{"formula": "ordered Sb2S0.5Te2.5", "case": "neutral S antisite on the Sb site (SSb) (site 3 of 4) in a sheet, 20-atom host supercell", "xc": "DFT-PBEsol", "remark": "doubtful", "work function Φ [eV]": 4.96}
{"formula": "Ga1 P1 Sb1 Sr2", "sg": "P2_1/m", "case": "(010) face, t_film = 8.8 Å", "xc": "r²SCAN-L", "valence band maximum below the vacuum level [eV]": 3.92}
{"formula": "ordered In0.5Ga0.5N", "sg": "Amm2", "case": "neutral N vacancy (VN) (site 3 of 5), vs. pure elements, 32 atoms/cell", "xc": "DFT-r2SCAN", "energy of formation [eV]": 1.82}
{"formula": "N1 Zr4", "sg": "Cmce", "case": "(110) face, t_film = 8.4 Å", "xc": "MS-B86bl", "work function Φ [eV]": 2.88}
{"formula": "As3 Sc4 Te1", "sg": "P6_3/mmc", "xc": "DFT-r2SCAN", "lattice parameter along the a axis [angstrom]": 3.938, "lattice constant c [angstrom]": 25.80}
{"formula": "Al2 Co2 Cu3", "sg": "R3m", "xc": "DFT-PBEsol", "D(E) averaged from about 0.2 eV below to about 0.2 eV above E_F [states/eV per atom]": 0.758, "spin polarisation in the vicinity of the Fermi level [%]": -47.85, "max. atomic spin moment m_s [Bohr magnetons]": 1.677}
{"formula": "Hf2 N6 Y1 Zr3", "sg": "C2/m", "xc": "DFT-HSE06", "D(E) averaged from about 0.4 eV below to about 0.4 eV above E_F [states/eV per atom]": 0.258}
{"formula": "Fe5 Mn1 Pd2 Ti8", "sg": "I4/mmm", "xc": "SevenNet-0 (machine-learned potential)", "average volume per atom [Å³ per atom]": 13.7}
{"formula": "F6 Mo1 V1", "sg": "R-3", "xc": "LDA+U", "remark": "doubtful", "effective mass of electrons [mₑ]": 1.36}
{"formula": "TiMoS2Se2", "sg": "Pm", "xc": "GFN1-xTB (tight binding)", "D(E) averaged from about 0.4 eV below to about 0.4 eV above E_F [states/eV per atom]": 0.439}
{"formula": "Zn3In2Ge3N8", "sg": "Cmm2", "case": "neutral Ge interstitial, 32-atom cell", "xc": "DFT-r2SCAN", "displacement d_max of the most displaced host atom [angstrom]": 1.921}
{"formula": "ordered Sn0.8Ge0.2S0.8Se1.2", "sg": "Cm", "case": "sheet, 2L", "xc": "HSE06+D3(BJ)", "electron affinity χ [eV]": 5.31}
{"formula": "Au1 La1", "case": "(001) film, t ≈ 9 Å, outermost Au atoms replaced with Ag", "xc": "TASK", "work function Φ [eV]": 2.30}
{"formula": "Au2 Ni4 Si7", "sg": "C2/m", "case": "(001) face, t_film = 22.4 Å", "xc": "DFT-r2SCAN", "surface energy [J m⁻²]": 1.97}
{"formula": "HfTa3C2", "sg": "P63/mmc", "case": "neutral H interstitial, 48-atom cell", "xc": "DFT-r2SCAN", "displacement d_max of the most displaced host atom [angstrom]": 0.085}
{"formula": "B4P2AsSb", "sg": "Pmm2", "case": "neutral B vacancy (next to 2 As and 2 P), 32-atom cell", "xc": "DFT-r2SCAN", "remark": "doubtful: the moment doesn't fit the electron count, so bands are partly filled on this k-mesh", "net magnetic moment of the simulation cell (spin only) [Bohr magnetons]": 1.815, "max. atomic spin moment m_s [Bohr magnetons]": 0.140}